First-principles data

r²SCAN on r²SCAN+rVV10 geometries run on hydroxylated (-111) surface of monoclinic HfO2 with 2.3 terminal and 2.3 bridging OH groups per nm², O atom (bonded to C, and to Hf of the surface) of intact adsorbed HCHO, coverage = 0.76/nm2 (remark: a bond of the surface opens) finished: Bader charge of O (ground state) = -1.25 e, Bader charge of O (with the core hole, counting its charge) = -0.71 e, adsorbate's gain of Bader electrons with the core hole (which overstates the charge transfer) = 0.35
r²SCAN on r²SCAN+rVV10 geometries run on amorphous SiO2 bearing 4.1 silicon-bound CH3 groups per square nanometer, surface O atom (bonded to Si, and to Hf of the adsorbate; 1.0 Å below the adsorbate-free surface's top heavy atom) beside reacted Hf(OiPr)4 (split into C9H21HfO3 (on O) and C3H7O (on Si)), coverage = 0.34/nm2 (remark: one small patch, and a learned potential made the glass; other products may be lower) finished: Bader charge of O (ground state) = -1.49 e, Bader charge of O (with the core hole, counting its charge) = -0.83 e
r²SCAN on r²SCAN+rVV10 geometries run on monoclinic ZrO2(-111) hydroxylated to 4.5 bridged OH groups/nm², O atom (bonded to Mo; accepting an H bond from O) of intact adsorbed MoOCl4, coverage = 0.75/nm2 (remark: a bond of the surface opens) finished: Bader charge of O (ground state) = -0.76 e, Bader charge of O (with the core hole, counting its charge) = -0.55 e, adsorbate's gain of Bader electrons with the core hole (which overstates the charge transfer) = 0.34
r²SCAN on r²SCAN+rVV10 geometries run on bare Si0.5Ge0.5(100), with buckled dimers (p(2×2)), O atom (bonded to Mo, and to Si of the surface) of intact adsorbed MoO2Cl2, coverage 0.82 per nm² (remark: one random arrangement of the alloy; at best metastable, as a reacted form is lower) finished: Bader charge of O (ground state) = -1.24 e
r2SCAN meta-GGA run on alpha-Al2O3, Ga_{Al}-Zr_{Al} pair, charge -1, atom: O with 2 Al at 1.77 Å and 1 Zr at 2.05 Å, 2.1 Å from the defect finished: Bader charge of O (ground state) = -1.55 e, change in the Bader charge of O (from the perfect crystal) = 0.13 e
r2SCAN meta-GGA run on hexagonal La2O3, Al_{La}-H_{i} pair, charge -1, atom: O with 5 La at 2.41 to 2.87 Å, 3.6 Å from the defect finished: Bader charge of O (ground state) = -1.41 e, change in the Bader charge of O (from the perfect crystal) = 0.03 e
r²SCAN on r²SCAN+rVV10 geometries run on Ru(0001)-(2×2) with 0.25 ML of O in hcp sites, surface O atom (bonded to 3 Ru, and to Ru of the adsorbate; 0.1 Å above the adsorbate-free surface's top heavy atom) beside intact adsorbed (benzene)(1,3-cyclohexadiene)ruthenium, coverage = 0.99/nm2 (remark: partly dissociated, with a bond stretched by over 18%; at best metastable, as a reacted form is lower) finished: Bader charge of O (ground state) = -0.93 e, Bader charge of O (with the core hole, counting its charge) = -0.69 e
r²SCAN on r²SCAN+rVV10 geometries run on hydroxylated anatase TiO2(001) surface (4.7 terminal OH/nm²), surface O atom (bonded to Ti, and to Ti of the adsorbate; 0.4 Å above the adsorbate-free surface's top heavy atom) beside the adsorbed product of the step O-TiBr3* + H2O → O-TiBr2(OH)* + HBr (earlier: TiBr4 binds at O-H and loses Br as HBr), coverage = 0.78/nm2 (remark: the real surface's full reconstruction is left out; the product may have lower forms) finished: Bader charge of O (ground state) = -1.05 e, Bader charge of O (with the core hole, counting its charge) = -0.69 e